{"compound": "La3Zn2Ga", "space_group": "Cmmm", "system": "(100) facet, 5.2 Å film", "method": "r²SCAN+D3(BJ)", "N(E) within ~0.2 eV of EF [states/eV per atom]": 0.923}
{"compound": "RuIrPd", "space_group": "P3m1", "system": "V_Pd^{×} center (site 1 of 2), 54-atom cell, from the pure elements", "method": "PET-OMat-S (machine-learned potential)", "formation energy [eV]": 1.21}
{"compound": "Ag2Cu3", "space_group": "P4/mmm", "system": "(101) facet, 8.3 Å film", "method": "MS1", "WF [eV]": 4.27}
{"compound": "RbC", "space_group": "Pnma", "system": "(010) facet, 7.0 Å film", "method": "PBEsol", "conduction band minimum below the vacuum level [eV]": 0.85}
{"compound": "SbSeCl", "space_group": "R-3m", "system": "sheet, 5 layers", "method": "LDA", "remark": "doubtful", "E_vac − E_VBM [eV]": 6.46}
{"compound": "Sr2HgAsSb", "space_group": "Cmc21", "system": "(110) surface, 8.8 Å film", "method": "PBEsol", "conduction band minimum below the vacuum level [eV]": 2.42}
{"compound": "Ag6Al", "space_group": "C2/m", "system": "(001) facet, 18.8 Å film", "method": "LDA (VWN)", "remark": "doubtful: it includes the strain energy of another functional's geometry", "γ_surf [J m-2]": 1.34}
{"compound": "TiNb", "space_group": "P4/nmm", "method": "r2SCAN", "a [Å]": 3.285, "c [Å]": 6.514, "density ρ [g/cm^3]": 6.652, "average distance from each atom to its closest neighbor [Å]": 2.813, "shortest interatomic distance [Å]": 2.802}
{"compound": "NbCo5", "space_group": "C2/c", "system": "Ni_Co center (next to 10 Co and 2 Nb), 1 in 30", "method": "PET-OMat-S (machine-learned potential)", "ΔE_sub [eV]": -0.10}
{"compound": "SbSeO", "space_group": "C2", "system": "2D slab, 2 layers", "method": "r²SCAN+D3(BJ)", "E_vac − E_VBM [eV]": 5.42}
{"compound": "PdGeSe", "space_group": "Pca2_1", "method": "r2SCAN", "theoretical E_gap [eV]": 0.00}
{"compound": "ZrPtGa2", "space_group": "Pnma", "system": "(001) facet, 14.8 Å film", "method": "vdW-DF3-opt2", "N(E) within ~0.2 eV of EF [states/eV per atom]": 0.468}
{"compound": "ThCr2Si2-type LaCo2P2", "system": "(101) facet, 3.5 Å film", "method": "SevenNet-0 (machine-learned potential)", "γ_surf [J m-2]": 1.14}
{"compound": "SrInGeH", "space_group": "P3m1", "system": "neutral Sr vacancy, 36-atom cell, from the pure elements", "method": "r²SCAN+D3(BJ)-ATM", "remark": "doubtful: it includes the strain energy of another functional's geometry", "formation energy [eV]": 4.19}
{"compound": "RuIrCu", "space_group": "P4/nmm", "system": "(110) facet, 7.6 Å film", "method": "HSE06", "N(E) within ~0.2 eV of EF [states/eV per atom]": 0.598}
{"compound": "Ta6SnAu", "space_group": "Pm-3", "method": "r²SCAN+SOC", "remark": "doubtful: it includes the strain energy of another functional's geometry", "ΔH_mix relative to Ta3Sn (Pm-3n) and Ta3Au (Pm-3n) [meV per atom]": 32.97}
{"compound": "L12 Ni3Ge", "system": "Sb_Ni center, 8.33% Sb", "method": "PBEsol+DMFT", "largest long-lived d-shell local moment in the paramagnetic state [Bohr magnetons]": 0.094, "largest equal-time local magnetic moment of any d shell [Bohr magnetons]": 0.999}
{"compound": "BaLaAgS3", "space_group": "C2/m", "system": "La_Ag^{×} center, 36-atom cell", "method": "r²SCAN+D3(BJ)", "remark": "doubtful: the moment doesn't fit the electron count, so bands are partly filled on this k-mesh", "net spin magnetic moment per cell [Bohr magnetons]": 1, "max. atomic spin moment ms [Bohr magnetons]": 0.171}
{"compound": "B19′ NiTi", "method": "HSE12s", "N(E) within ~0.2 eV of EF [states/eV per atom]": 0.349, "average band velocity magnitude at EF [10⁵ m/s]": 3.719}
{"compound": "BaBiBO4", "space_group": "P-1", "system": "V_B^{×} center, 28-atom cell", "method": "RS-DDH", "theoretical maximum gap around the Fermi energy [eV]": 3.496, "theoretical E_LUMO − E_HOMO [eV]": 3.496, "net spin magnetic moment per cell [Bohr magnetons]": 1, "max. atomic spin moment ms [Bohr magnetons]": 0.711}
{"compound": "HgZn3SSe3", "space_group": "P1", "system": "Se_i^{×} center, 32-atom cell, from the pure elements", "method": "r²SCAN+SOC", "remark": "doubtful: it includes the strain energy of another functional's geometry", "formation energy [eV]": 1.86}
{"compound": "Ge9C", "system": "(010) film, about 8 Å thick", "method": "PBEsol", "conduction band minimum below the vacuum level [eV]": 4.52}
{"compound": "CrMn2C", "space_group": "Cmcm", "system": "V_Mn^{×} center, 24-atom cell", "method": "vdW-DF-C09", "N(E) within ~0.4 eV of EF [states/eV per atom]": 0.981}
{"compound": "Nb4AlC2P", "space_group": "P-6m2", "system": "(11-20) facet, 7.9 Å film", "method": "r²SCAN+SOC", "γ_surf [J m-2]": 2.59}